amorphous InGaZnO4 of low density (5.24 g/cm³), Zn atom (bonded to 4 O; 3.09 Å from the defect) at an O vacancy holding one H (charge +1; as H on metal; the missing O was bonded to 2 Ga and 1 Zn; nearest metals Ga at 1.8 Å, Zn at 2.0 Å, Ga at 2.7 Å, Zn at 3.1 Å and Zn at 3.6 Å); r2SCAN (remark: such values missed their lab check; a learned potential made the glass); quadrupole coupling C_Q of ⁶⁷Zn: 39.2 MHz; field-gradient asymmetry η: 0.59
monoclinic hafnium oxide (P2_1/c), nitrogen-nitrogen pair (N(O)–N(O)), charge +2, at a 3-fold site of O, C1 symmetry, atom: the other of the defect's two N, with 1 N and 2 Hf as neighbours; r2SCAN (remark: the ground state's spin is unsure); single-atom (Einstein) wavenumber (stiffest axis, with all other atoms held): 1038 cm-1; single-atom (Einstein) wavenumber (middle axis, with all other atoms held): 510 cm-1; single-atom (Einstein) wavenumber (softest axis, with all other atoms held): 333 cm-1
bare Mo(110), reaction Hf(NMe2)4 → C8H23HfN4* + H* (by C-H scission; Hf(NMe2)4 = tetrakis(dimethylamido)hafnium) at a full inhibitor layer of butanethiol (bound by BuSH → C4H9S* + ½ H2; 5.9 per nm²), less one molecule per cell,, 1.54 nm² cell; r2SCAN+rVV10 (remark: not checked against measurements; a higher saddle may lie on the way; an unconfirmed saddle); transition-state energy (relative to the separated reactants): 2.02 eV; activation barrier (from the adsorbed state): 2.60 eV; shift of the transition-state energy by the inhibitor (inhibited less uninhibited surface, each at its best site): 5.27 eV
cubic BAs (F-43m), interstitial Al, charge +1, no free-carrier scattering, 1e20 defects/cm³, 300 K, relaxation-time approximation; PBEsol (partly with r2SCAN force constants) + T-matrix and Boltzmann transport (remark: the same calculation in r2SCAN missed its lab check on dopants that give free carriers; rough, as its electronic state depends on the k-points; the force constants are rough); phonon frequency (below which 50% of the heat is carried): 1.9 THz; phonon mean free path (below which 50% of the heat is carried): 920 nm
quartz (silica) (P3_221), hafnium-vacancy pair (Hf(Si)–Vac(O)), charge 0, atom: Hf with 3 O at 1.90 to 1.92 Å, part of the defect; r2SCAN ΔSCF (remark: such values missed their lab check, which had only other elements; the frozen core may make Hf's shifts 10 to 20% too large); core-level Hf 4f binding-energy shift (relative to Hf on Si's site at charge 0): 0.03 eV; initial-state part of the Hf 4f shift (relative to Hf on Si's site at charge 0): 0.34 eV; final-state (screening) part of the Hf 4f shift (relative to Hf on Si's site at charge 0): -0.31 eV
one H atom on free-standing graphene with a six-atom hole (one ring), at its landing site; r2SCAN+rVV10; distance from the sheet's mid-plane: 0.00 Å; Bader charge of H: 0.07 e; magnetic moment in the PAW sphere of H: 0.00 μB; shortest distance from the guest H to the sheet's C: 1.09 Å; largest displacement of an atom of the sheet: 0.06 Å; net spin moment: 1 μB
HCN adsorbed on the Al/Ni-terminated NiAl(110) surface; detailed balance with unit sticking on RPBE//rev-vdW-DF2 (remark: the same calculation in rev-vdW-DF2 missed its lab check on binding energies); log10 of the desorption rate constant in s⁻¹ (200 °C): 12.9; log10 of the desorption rate constant in s⁻¹ (300 °C): 13.5; log10 of the desorption rate constant in s⁻¹ (400 °C): 14.0
amorphous Ga-Zn-O with Ga:Zn = 1:5, O atom (bonded to 4 Zn; 2.83 Å from the defect) at an O vacancy (charge +2; the missing O was bonded to 4 Zn; nearest metals Zn at 1.9 Å, Zn at 2.4 Å, Zn at 2.7 Å, Zn at 2.8 Å and Ga at 3.1 Å); LAK on r2SCAN geometries (remark: such values missed their lab check; a learned potential made the glass; includes a lasting rearrangement of the glass); quadrupole coupling C_Q of ¹⁷O: 3.99 MHz
reaction Al(N(CH3)2)3Br* → Al(N(CH3)2)2Br* + N(CH3)2* on Al-terminated γ-TiAl(110); RPBE//rev-vdW-DF2 (remark: this method puts whole depositions too far uphill); reaction energy (each species adsorbed separately): -0.70 eV
gas-phase oxidative-addition pathway from PtCl2(CO) + HCl to PtHCl3(CO); transition-state theory with Eckart tunneling on PW6B95-D3(BJ)//ωB97X-D3(BJ) (remark: the same calculation in ωB97M-V missed its lab check on rates; may be far slower at low pressure); log10 of the rate constant in cm³ molecule⁻¹ s⁻¹ (100 °C, high-pressure limit): -15.7; log10 of the rate constant in cm³ molecule⁻¹ s⁻¹ (200 °C, high-pressure limit): -15.1; log10 of the rate constant in cm³ molecule⁻¹ s⁻¹ (300 °C, high-pressure limit): -14.7; log10 of the rate constant in cm³ molecule⁻¹ s⁻¹ (400 °C, high-pressure limit): -14.4
gaseous BH2(OSiMe3), name: (trimethylsiloxy)borane; ωB97X-D3(BJ); Hirshfeld charge on the B atom: 0.20 e; Hirshfeld charge on each lone H on the central B: -0.07 e; Hirshfeld charge on the trimethylsiloxo ligand: -0.06 e
hydroxylated anatase TiO2(001) (4.7 terminal OH per nm²) with adsorbed ClF3, molecular adsorption, coverage 0.78 nm⁻²; r2SCAN+rVV10 (remark: partly dissociated, with a bond stretched by over 18%; the real surface's reconstruction is left out); shortest bond from adsorbate F to surface Ti: 1.92 Å; shortest bond from adsorbate Cl to surface O: 1.77 Å; largest change in Cl-F bond length on adsorption: 0.460 Å
ruthenium (P6_3/mmc), Ru-site Sc at the energy barrier top for 1/3[-12-10] shear on (10-10); r2SCAN; Bader charge of Sc (on the site nearest the fault plane): 1.53 e; distance from Sc to its nearest atom (on the site nearest the fault plane): 2.546 Å; Bader charge of Sc (far from the fault): 1.49 e; distance from Sc to its nearest atom (far from the fault): 2.699 Å; relaxation volume (far from the fault): 5.0 Å³
bare Co(0001) slab, surface Co atom (bonded to 9 Co, and to Mo of the adsorbate; level with the adsorbate-free surface's top heavy atom) beside reacted Mo(CO)6 (split into C5MoO5 (on Co) and CO (on Co)), surface concentration Γ = 1.19 nm⁻²; r2SCAN ΔSCF on r2SCAN+rVV10 geometries (remark: its lab check passed, but had no case like this; other products may be lower; about the mean of a spin-split line); core-level Co 2p3/2 binding-energy shift (relative to the substrate's own line): -0.02 eV; initial-state part of the Co 2p3/2 shift (relative to the substrate's own line): 0.05 eV; final-state (screening) part of the Co 2p3/2 shift (relative to the substrate's own line): -0.07 eV
Ti(OiPr)4 adsorbed on a free monolayer of h-BN, molecular adsorption, coverage 0.74 nm⁻²; r2SCAN+rVV10; net Bader charge on the adsorbate: -0.02 e; vacuum level shift on adsorption: -0.51 eV
amorphous In-Ga-Zn oxide (In:Ga:Zn = 3:1:2), In atom (bonded to 6 O at 2.15 to 2.29 Å), defect-free, quenched sample 3; r2SCAN with semicore states (remark: such values missed their lab check, which had only other elements; a learned potential made the glass); quadrupole coupling C_Q of ¹¹⁵In: 138 MHz
the reaction Ta(NH2)Br2* + H* → Ta(NH2)Br* + HBr* on N-terminated ε-TaN(10-11); r2SCAN+rVV10//rev-vdW-DF2 (remark: the same calculation in rev-vdW-DF2 missed its lab check; no saddle, and the path may rise further); energy of the proposed path's top above the separately adsorbed reactants: 3.41 eV
gas-phase reaction CH3CHNC(CH3)NC(CH2)CH3 → CH3C(CH2)NCCH3 + CH3CHN; r2SCAN-D4//PBE0-D3(BJ) (remark: not checked against measurements); reaction enthalpy at 298 K: 304.1 kJ/mol
wurtzite AlN (P63mc), vacancy of N, in its lowest form at each charge; HSE06 (remark: not checked against measurements); lowest principal value of the elastic dipole (positive if it expands the crystal) (charge +1, Fermi level at the valence band top): -3.8 eV; middle principal value of the elastic dipole (positive if it expands the crystal) (charge +1, Fermi level at the valence band top): -3.8 eV; highest principal value of the elastic dipole (positive if it expands the crystal) (charge +1, Fermi level at the valence band top): 4.7 eV
MIM structure with a monoclinic HfO2(010) dielectric and TiN(001) electrodes, N atom (bonded to 5 Ti at 2.04 to 2.18 Å and 1 Hf at 2.68 Å; in the electrode's outer plane) in a stack; LAK ΔSCF on r2SCAN geometries (remark: atoms' shifts narrowly missed their lab check; one small model of the interface; the stack has a lower, rebuilt form); core-level N 1s binding energy (from the Fermi level, calibrated to one measured line): 396.84 eV; core-level N 1s binding-energy shift (relative to the mean line inside the electrode): -0.13 eV
the reaction SiH2N(C(CH3)(NCH(CH3)2))(CH(CH3)2)* → iPr-amd* + SiH2* on Cu(111), iPr-amd: N,N'-diisopropylacetamidinate; RPBE//rev-vdW-DF2 (remark: not checked against measurements); reaction energy (each species adsorbed separately): 0.67 eV
gas-phase reaction Sn(NMe2)2(OiPr)2 → Sn(NMe2)2(OiPr) + OiPr; PBE0-D3(BJ); Sn-O distance to the leaving ligand in the reactant: 1.972 Å; total Wiberg-Mayer bond order to the leaving ligand: 0.69; relaxed force constant of the bond that breaks: 290 N/m; Bader charge on the leaving ligand in the reactant: -0.63 e; electronic dissociation energy to unrelaxed fragments: 330 kJ/mol
(Mg, Si)-codoped w-Al0.67Sc0.33N with Mg on 4.17% and Si on 4.17% of cation sites, no applied stress, one SQS realization with cell contents Al28Sc16Si2Mg2N48, uniformly poled (one domain); HSE06 (remark: the same calculation in r2SCAN+rVV10 missed its lab check); piezoelectric constant d33: 22.4 pm/V; piezoelectric constant d31: -8.1 pm/V; piezoelectric constant d15: -2.4 pm/V; piezoelectric constant d33,f of a clamped film (along c): 12.02 pm/V
an interstitial O2 molecule in amorphous In-Ga-Zn oxide (In:Ga:Zn = 1:4:1), at a site beside a void where it rests at charge 0 as a triplet O2 molecule, with O bonded to no metal, and O bonded to no metal; HSE06 (remark: a learned potential made the glass; not checked against measurements, and a related check on crystals missed; one site in one model); effective correlation energy U: -0.51 eV
polar o-Hf0.5Zr0.5O2 with 12.5% of the cations replaced by Ga and 3.12% of the O sites left vacant as compensation, (001) film, equibiaxial strain -2%, one SQS realization, cell contents Hf14Zr14Ga4O62; LDA (remark: not checked against measurements); mean static permittivity (at fixed strain): 25.8; static permittivity normal to the film (at fixed strain): 32.4; mean optical permittivity: 5.19; static permittivity along the long axis a (at fixed strain): 20.9; static permittivity along b (at fixed strain): 24.1; static permittivity along the polar axis c (at fixed strain): 32.4
gas-phase dissociation RhCp(CNMe) → Rh(CNMe) + Cp, CNMe: methyl isocyanide; PBE0-D3(BJ)//ωB97X-D3(BJ) (remark: not checked against measurements; a ground state's spin is unsure); bond dissociation energy at 0 K: 2.93 eV
Si–O scission by 2 HF(aq) in the Si(OH)F2-OSiH3 cluster representing SiO2, reactants plus 3 explicit H2O, preformed etchant complex conc. 1 M, associative mechanism; ωB97M-V/C-PCM//B3LYP-D4 (remark: this method missed its lab check; the change with temperature is unreliable); log10 of the Eyring rate per bond in s⁻¹ (80 °C, 1 mol/L of preassociated etchant): 3.9
polar Pca2₁ Hf0.5Zr0.5O2 with cation-site fractions of 12.5% Y and 12.5% Nb, stress-free, one Hf12Zr12Y4Nb4O64 SQS, homogeneous ferroelectric reversal along the tetragonal-mediated path; r2SCAN+rVV10; mean travel of the anions relative to the cations: 0.566 Å; effective charge of an anion over its travel: -1.98 e
wurtzite gallium nitride (P6_3mc), nitrogen antisite on the gallium site (N(Ga)), charge +1, spin 1/2, about C3v symmetry, nucleus: Ga with 4 N at 1.95 to 1.97 Å, 5.57 Å from the atom with the most spin; PBEsol on HSE06 geometries; quadrupole coupling eQVzz/h of ⁶⁹Ga: 5.64 MHz; net spin on the atom (in its Voronoi cell): 0.001 electrons
O vacancy with added H near the amorphous Al2O3/amorphous InGaZnO4 interface, 2.0 Å into the a-Al2O3 from interface 1; HISS (remark: one site in one model; a lower structure may be missing; the passivant doesn't stay bonded at the defect; includes a wider rearrangement of the stack; its depth differs with its charge; not checked against measurements); binding energy (positive if bound) relative to a free H atom (Fermi level at the VBM of amorphous InGaZnO4): 7.28 eV; binding energy (positive if bound) relative to a free H atom (Fermi level at mid-gap of amorphous InGaZnO4): 5.50 eV; binding energy (positive if bound) relative to a free H atom (Fermi level at the CBM of amorphous InGaZnO4): 3.73 eV
p(2×2)-O/Ir(111) (0.25 ML, fcc hollow), N atom (bonded to 2 C, and to Ir of the surface) of intact adsorbed pyridine, surface concentration Γ = 0.98 nm⁻²; r2SCAN+rVV10 (remark: at best metastable, as a reacted form is lower); bond length N-C: 1.35 Å; bond length N-Ir (to the surface): 2.13 Å; height above the adsorbate-free surface's top heavy atom: 1.0 Å
aqueous equilibrium [Zr(H2O)8]⁴⁺ + F⁻ ⇌ [ZrF(H2O)7]³⁺ + H2O; ωB97M-V/SMD//B3LYP-D4 with no outer waters (remark: this method missed its lab check; the method's mean absolute error on like measurements is 8.1 log units); log10 of the binding constant at 25 °C: 27.4; standard Gibbs energy of reaction at 25 °C: -156.3 kJ/mol